Computed values

We ran DFT (LDA) on neutral interstitial Se (Se_i) in NaCuSe (Cmme, orthorhombic) (under +0.8% of biaxial strain in the (110) plane, 24-atom cell, from the pure elements) (remark: doubtful: it includes the strain energy of another functional's geometry) and found that its formation energy is 0.34 eV.
We ran DFT (PBE) on a neutral Zr-on-Hf antisite in HfZrO4 (Pmn21) (24-atom cell) and found that its computed widest gap near the Fermi level is 3.720 eV and its computed gap between filled and empty levels is 3.720 eV.